We ran r²SCAN on a (1 1 1)-oriented surface of cubic Rb$_{2}$MnI$_{6}$ (space group Fm-3m, cubic) (6.4 Å thick film) and found that its electron affinity is 5.55 eV.
We ran PBEsol+D3(BJ) on an isolated sheet of monoclinic In$_{2}$TeSe (space group Cm, monoclinic) (layer count 4) (remark: doubtful) and found that its electron affinity is 4.35 eV.
When the (010) surface of Cs2Ge3Te5 (space group C2/m) (8.7 Å film) is calculated with GGA-PBEsol, the electron affinity is 4.17 eV.
We ran GGA-PBEsol on a (10-10) slab of GaF$_{3}$ (around 7 angstroms thick, outermost fluorine swapped out for bromine) and found that its electron affinity is 4.34 eV.
We ran LDA on the (100) surface of Mg2AgGaS4 (space group I-42m) (8.5 Å film) and found that its electron affinity is 4.75 eV.
When a (0 0 1)-oriented surface of LuVO$_{3}$ perovskite (10.3 Å thick film) is calculated with HSE (remark: doubtful), the electron affinity is 2.48 eV.
We ran r²SCAN on the (001) surface of Ca2WO5 (space group C2) (21.5 Å film) and found that its electron affinity is 1.69 eV.
When a (0 0 1)-oriented surface of monoclinic FeNb$_{2}$O$_{6}$ (space group C2/m, monoclinic) (17.9 Å thick film) is calculated with HSE, the electron affinity is 2.18 eV.
We ran HSE on a (010) slab of TlF (around 9 angstroms thick, outermost thallium swapped out for potassium) and found that its electron affinity is 0.86 eV.
We ran GGA-PBEsol on a (11-20)-oriented surface of hexagonal YCuSi (space group P6$_{3}$/mmc, hexagonal) (4.1 Å thick film) and found that its electron affinity is 3.77 eV.
We ran HSE on a (0 1 0)-oriented surface of monoclinic Ag$_{2}$CdSiS$_{3}$Se (space group Cm, monoclinic) (7.8 Å thick film) and found that its electron affinity is 4.12 eV.
We ran rev-vdW-DF2 on a sheet of Bi2O2ClBr (space group P4mm) (2 layers) (remark: doubtful) and found that its electron affinity is 5.06 eV.
We ran HSE on a (110) slab of TiNiGe (around 8 Å in thickness, indices relative to the ordered structure's axes) and found that its electron affinity is 3.83 eV.
We ran MVS on an isolated sheet of monoclinic NaTaOCl$_{4}$ (space group C2/m, monoclinic) (layer count 2) (remark: doubtful: the cells may differ in a second way, such as a distortion that only some of them made, so their differences needn't come from the stated change) and found that its electron affinity is 4.76 eV.
We ran HSE on a (11-20)-oriented surface of trigonal K$_{2}$PbSnAs$_{2}$ (space group P3m1, trigonal) (4.2 Å thick film) and found that its electron affinity is 2.36 eV.
We ran HSE06+D3(BJ) on a sheet of Hf2Zr3Se7Te3 (space group Cm) (1 layer) and found that its electron affinity is 4.85 eV.
We ran HSEsol+SOC on a (11-20)-oriented surface of trigonal Hg$_{3}$S$_{2}$Se (space group P3m1, trigonal) (4.2 Å thick film) and found that its electron affinity is 4.06 eV.
We ran HSE on a (11-20)-oriented surface of rhombohedral CdGaSbSe (space group R3m, rhombohedral) (10.8 Å thick film) and found that its electron affinity is 3.72 eV.
We ran r2SCAN+D3(BJ)-ATM on a neutral S monovacancy (V$_{S}$) (next to 1 Ti and 2 Zr) in a sheet of Zr$_{3}$TiS$_{8}$ (simulation box of 36 atoms) and found that its electron affinity is 5.26 eV.
We ran r²SCAN on a (1 1 0)-oriented surface of orthorhombic K$_{3}$NbSe$_{2}$Te$_{2}$ (space group Fmm2, orthorhombic) (16.2 Å thick film) and found that its electron affinity is 3.72 eV.
We ran GGA-PBEsol on a (0 1 0)-oriented surface of monoclinic Y$_{2}$ScIn$_{3}$Se$_{6}$ (space group C2/m, monoclinic) (12.0 Å thick film) and found that its electron affinity is 3.13 eV.
When a (10-10) slab of YbAuSb (around 8 angstroms thick, outermost gold swapped out for copper) is calculated with HSE (remark: doubtful), the electron affinity is 3.81 eV.
We ran HISS on a (11-20)-oriented surface of trigonal TlGeSbBr$_{6}$ (space group P312, trigonal) (10.7 Å thick film) and found that its electron affinity is 3.77 eV.
When a (11-20)-oriented surface of hexagonal Ba$_{2}$AuCuAs$_{2}$ (space group P-6m2, hexagonal) (6.6 Å thick film) is calculated with vdW-DF-C09, the electron affinity is 3.16 eV.
When a (1 0 0)-oriented surface of tetragonal TiGeO$_{4}$ (space group I-4m2, tetragonal) (5.6 Å thick film) is calculated with GGA-PBEsol, the electron affinity is 4.51 eV.
We ran HSE03 on a (1 0 0)-oriented surface of orthorhombic LaFe$_{2}$AlO$_{6}$ (space group Imm2, orthorhombic) (5.6 Å thick film) and found that its electron affinity is 3.65 eV.
When the (010) surface of Cu2CdIn2Se5 (space group Cm) (8.3 Å film) is calculated with HSE, the electron affinity is 4.16 eV.
We ran r2SCAN+D3(BJ)-ATM on the (100) surface of Cd2Zn3Se5 (space group I-4m2) (8.2 Å film) and found that its electron affinity is 3.95 eV.
When the (010) surface of Ca2LaTaO6 (space group C2/m) (11.7 Å film) is calculated with HISS, the electron affinity is 2.07 eV.
When a (1 0 0)-oriented surface of tetragonal VMoTaO$_{6}$ (space group P-42$_{1}$m, tetragonal) (7.1 Å thick film) is calculated with r²SCAN, the electron affinity is 5.11 eV.
When a (1 0 0)-oriented surface of monoclinic Mg$_{3}$MoN$_{4}$ (space group C2/m, monoclinic) (9.0 Å thick film) is calculated with TASK, the electron affinity is 1.56 eV.
We ran BEEF-vdW on an isolated sheet of monoclinic Mo$_{3}$Re$_{2}$S$_{10}$ (space group Cm, monoclinic) (layer count 2) and found that its electron affinity is 4.63 eV.